Computed values

- B20 PtAl (P213), at 2 GPa: RPBE (remark: doubtful) mean density of states in a window of roughly ±0.2 eV centred on E_F 0.173 states/eV per atom
- IrMoO5 (Amm2), +3.6% biaxial strain in the (001) plane: MACE-MPA-0 (machine-learned potential) V/N 14.4 Å^3/atom
- infinite-layer CaCuO2: PBEsol c13 34.29 GPa, c33 192.6 GPa, c44 39.17 GPa, ν (Hill average) 0.276, longitudinal sound speed in the polycrystalline material 6.873 km s⁻¹, transverse wave speed c_T in a polycrystalline solid 3.823 km s⁻¹
- VReS2Te2 (P-6m2): PBE+D3(BJ) a-axis length 3.261 Å, unit cell dimension c 12.24 Å, volumetric mass density 8.197 g/cc, avg. NN distance r_NN 2.536 Å
- LuYAl2O6 (lutetium yttrium aluminum oxide) (Pmma), Pmma order with 67% unlike pairs: PBE E − E(Imm2 ordering) 1.976 meV/atom, hole effective mass m_h* harmonically averaged over directions 1.060 m_0
- MoVS2Se2 (P-6m2), +2.4% biaxial strain in the (0001) plane: PBE+D3(BJ) calculated bandgap 0.00 eV
- InYAl4N6 (indium yttrium aluminum nitride) (Cm): MACE-MPA-0 (machine-learned potential) min. optical phonon freq. at Γ (imag. as negative) 86.59 cm^-1
- NbPt2Se6 (niobium platinum selenide) (P-3m1): rev-vdW-DF2 a-axis length 3.678 Å, unit cell dimension c 16.59 Å, volumetric mass density 8.175 g/cc, avg. NN distance r_NN 2.560 Å, shortest Pt nearest-neighbour distance 2.513 Å, distance from platinum to the furthest atom in its first coordination sphere 2.519 Å